{"formula": "gas-phase dissociation GeCpCl3⁻ → GeCpCl2⁻ + Cl", "xc": "ωB97M-V//ωB97X-D3(BJ)", "remark": "not checked against measurements", "D(0 K) [eV]": 1.90}
{"formula": "gas-phase dissociation Ti(OMe)4(SMe2)⁺ → Ti(OMe)3(SMe2) + OCH3⁺ (rearranged)", "xc": "ωB97M-V//ωB97X-D3(BJ)", "remark": "not checked against measurements", "D(0 K) [eV]": 3.27}
{"formula": "gas-phase dissociation SiMe2(NiPr2)⁺ → SiMe2 + NiPr2⁺ (rearranged)", "xc": "ωB97M-V//ωB97X-D3(BJ)", "remark": "not checked against measurements", "D(0 K) [eV]": 2.17}
{"formula": "the gas-phase dissociation La(OH)(OEt)2⁺ → La(OH)(OEt)⁺ + OEt", "xc": "ωB97M-V//ωB97X-D3(BJ)", "remark": "not checked against measurements; a structure keeps a stray imaginary mode", "D(0 K) [eV]": 1.22}
{"formula": "the gas-phase dissociation PdH(hfac)⁺ (rearranged) → PdH⁺ + hfac", "case": "hfac: hexafluoroacetylacetonato", "xc": "ωB97M-V//ωB97X-D3(BJ)", "remark": "not checked against measurements", "D(0 K) [eV]": 3.88}
{"formula": "gas-phase elimination of the NiPr2⁻ anion from VCl3(NiPr2)⁻ to leave VCl3", "xc": "ωB97M-V//ωB97X-D3(BJ)", "remark": "not checked against measurements", "D(0 K) [eV]": 4.98}
{"formula": "the gas-phase dissociation MnCp(CO)(NH3)⁻ (in loosely held pieces) → MnCp(CO)⁻ + NH3", "xc": "ωB97M-V//ωB97X-D3(BJ)", "remark": "not checked against measurements; spin-contaminated", "D(0 K) [eV]": 0.28}
{"formula": "the gas-phase dissociation MnCp(CO)2(OH2)⁻ (in loosely held pieces) → Mn(CO)2(OH2)⁻ (as loosely held pieces) + Cp", "xc": "ωB97M-V//ωB97X-D3(BJ)", "remark": "not checked against measurements; the double hybrid and the other functionals disagree; a ground state's spin is unsure; spin-contaminated", "D(0 K) [eV]": 4.23}
{"formula": "gas-phase dissociation YCp2Br⁻ → YCpBr + Cp⁻", "xc": "ωB97M-V//ωB97X-D3(BJ)", "remark": "not checked against measurements", "D(0 K) [eV]": 3.32}
{"formula": "the gas-phase dissociation SiF3(hmds)⁺ → SiF3⁺ + hmds", "case": "hmds: bis(trimethylsilyl)amido", "xc": "ωB97M-V//ωB97X-D3(BJ)", "remark": "not checked against measurements", "D(0 K) [eV]": 5.44}
{"formula": "gas-phase dissociation PMe2(NiPr2)⁺ → PMe(NiPr2) + CH3⁺", "xc": "ωB97M-V//ωB97X-D3(BJ)", "remark": "not checked against measurements", "D(0 K) [eV]": 5.74}
{"formula": "gas-phase dissociation Hf(NHMe)(NMe2)3⁻ → Hf(NMe2)3⁻ + NHMe", "xc": "ωB97M-V//ωB97X-D3(BJ)", "remark": "not checked against measurements; the ion is at best metastable", "D(0 K) [eV]": 3.51}
{"formula": "the gas-phase dissociation SiI(NMe2)3⁺ → SiI(NMe2)2 + NMe2⁺ (rearranged)", "xc": "ωB97M-V//ωB97X-D3(BJ)", "remark": "not checked against measurements", "D(0 K) [eV]": 2.25}